When Ag2InGaO4 [P-3m1, trigonal] is calculated with HSE, the calculated direct band gap is 2.76 eV, the calculated E_gap with SO coupling is 1.75 eV, the volumetric mass density is 7.19 g/cm3 and the energy relative to competing phases is 48 meV/atom.
We ran HSE on Li2Fe3F8 [C2/m, monoclinic] and found that its calculated direct band gap is 3.83 eV, its volumetric mass density is 3.52 g/cm3 and its energy relative to competing phases is 72 meV/atom.
We ran HSE on AgZnInTe3 [C222_1, orthorhombic] and found that its calculated direct band gap is 1.27 eV.
We ran HSE on Hg3GeO4 [P1, triclinic] and found that its calculated direct band gap is 3.30 eV.